We ran r²SCAN on HoPtAs (No. 194) and found that its shortest Pt–As distance is 2.48 Å, its shortest Ho–Pt distance is 3.00 Å and its shortest Ho–As distance is 3.02 Å.
We ran r²SCAN+rVV10 on TaSbF10 (No. 2) and found that its shortest Ta–F distance is 1.81 Å and its shortest Sb–F distance is 1.85 Å.
We ran r²SCAN on Pu2OCl3 (No. 12) and found that its shortest Pu–O distance is 2.31 Å and its shortest Pu–Cl distance is 2.82 Å.
When Sm2Fe17H3 (No. 166) is calculated with r²SCAN, the shortest Fe–H distance is 1.85 Å, the Fe–Fe nearest-neighbor distance is 2.40 Å and the shortest Sm–H distance is 2.50 Å.
We ran r²SCAN+rVV10 on RbTlIn2Br8 (No. 82) and found that its shortest In–Br distance is 2.53 Å, its shortest Tl–Br distance is 3.36 Å and its shortest Rb–Br distance is 3.42 Å.
We ran r²SCAN on Ta2Nb10Sn3As (No. 47) and found that its Nb–Nb nearest-neighbor distance is 2.53 Å, its Ta–Ta nearest-neighbor distance is 2.61 Å, its shortest Nb–As distance is 2.85 Å and its shortest Nb–Sn distance is 2.93 Å.
When RuPtGa2 (P4/mmm) is calculated with r²SCAN, the shortest Ru–Ga distance is 2.59 Å and the shortest Pt–Ga distance is 2.68 Å.
When Nd4Zr3O12 (No. 2) is calculated with r²SCAN, the shortest Zr–O distance is 2.07 Å and the shortest Nd–O distance is 2.31 Å.
When HfAgAu2 (No. 59) is calculated with r²SCAN, the shortest Ag–Au distance is 2.85 Å and the shortest Hf–Au distance is 2.87 Å.
When Rb2NaHgCl5 (No. 36) is calculated with r²SCAN+rVV10, the shortest Hg–Cl distance is 2.54 Å, the shortest Na–Cl distance is 2.57 Å and the shortest Rb–Cl distance is 3.16 Å.
We ran r²SCAN on LaTaSe3 (No. 12) and found that its shortest Ta–Se distance is 2.60 Å and its shortest La–Se distance is 3.03 Å.
When Fe5Pt (No. 65) is calculated with r²SCAN, the Fe–Fe nearest-neighbor distance is 2.42 Å and the shortest Fe–Pt distance is 2.55 Å.
We ran r²SCAN+U on MgIn2VO6 (P1) and found that its shortest V–O distance is 1.80 Å, its shortest Mg–O distance is 2.02 Å and its shortest In–O distance is 2.09 Å.
We ran r²SCAN on Rb3AgSi4 (No. 59) and found that its Si–Si nearest-neighbor distance is 2.39 Å, its shortest Ag–Si distance is 2.57 Å and its shortest Rb–Ag distance is 3.42 Å.
We ran r²SCAN on La2Cu2Zn (C2/c) and found that its Cu–Cu nearest-neighbor distance is 2.52 Å, its shortest Cu–Zn distance is 2.69 Å and its shortest La–Cu distance is 2.97 Å.
We ran r²SCAN+U on Ca2MnV2O8·2H2O (P-1) and found that its shortest O–H distance is 0.98 Å, its shortest V–O distance is 1.68 Å, its shortest Mn–O distance is 2.10 Å and its shortest Ca–O distance is 2.34 Å.
When FeSb(P2O7)2 (No. 33) is calculated with r²SCAN+U, the shortest P–O distance is 1.48 Å, the shortest Sb–O distance is 1.94 Å and the shortest Fe–O distance is 1.96 Å.
We ran r²SCAN+U on Tl3Mn2CrF9 (C2/m) and found that its shortest Cr–F distance is 2.01 Å, its shortest Mn–F distance is 2.08 Å and its shortest Tl–F distance is 2.81 Å.
We ran r²SCAN on V4W3Al (No. 47) and found that its shortest V–W distance is 2.61 Å and its shortest V–Al distance is 2.65 Å.
We ran r²SCAN+U on Ti2O3 (Cm) and found that its shortest Ti–O distance is 1.89 Å.
When Y8CoZn2 (No. 12) is calculated with r²SCAN, the shortest Y–Zn distance is 2.84 Å and the shortest Y–Co distance is 2.91 Å.
We ran r²SCAN on Sr3CaO4 (No. 65) and found that its shortest Ca–O distance is 2.48 Å and its shortest Sr–O distance is 2.54 Å.
When Cs2Al(NO3)5 (No. 152) is calculated with r²SCAN, the shortest N–O distance is 1.20 Å, the shortest Al–O distance is 1.85 Å and the shortest Cs–O distance is 3.13 Å.
When Ni13Ir3 (No. 38) is calculated with r²SCAN, the Ni–Ni nearest-neighbor distance is 2.46 Å and the shortest Ni–Ir distance is 2.48 Å.
We ran r²SCAN on LaMg3Ag4 (No. 166) and found that its shortest Mg–Ag distance is 2.70 Å and its shortest La–Ag distance is 3.25 Å.
When Na2BaCrO4 (No. 121) is calculated with r²SCAN+U, the shortest Cr–O distance is 1.78 Å, the shortest Na–O distance is 2.26 Å and the shortest Ba–O distance is 2.81 Å.
We ran r²SCAN+rVV10 on GeSe (germanium monoselenide) (No. 87) and found that its shortest Ge–Se distance is 2.52 Å.
When SiP (C2/m) is calculated with r²SCAN+rVV10, the shortest Si–P distance is 2.26 Å.
When RbPuTe4 (P4/nbm) is calculated with r²SCAN+rVV10, the Te–Te nearest-neighbor distance is 2.79 Å, the shortest Pu–Te distance is 3.25 Å and the shortest Rb–Te distance is 3.75 Å.
We ran r²SCAN+rVV10 on RbAg5Cl8 (No. 2) and found that its shortest Ag–Cl distance is 2.51 Å and its shortest Rb–Cl distance is 3.39 Å.
We ran r²SCAN+rVV10 on Rb6CaTe4 (No. 186) and found that its shortest Ca–Te distance is 3.03 Å and its shortest Rb–Te distance is 3.56 Å.
We ran r²SCAN+rVV10 on NaPuGe2Br8 (No. 10) and found that its shortest Ge–Br distance is 2.69 Å, its shortest Pu–Br distance is 2.86 Å and its shortest Na–Br distance is 2.88 Å.